Computed values

## RbTaOI4 [C2]
r²SCAN+rVV10 results
m_e*: 1.60 m₀

## C14H18N2OS [P-1]
r²SCAN+rVV10 results
m_e*: 5.70 m₀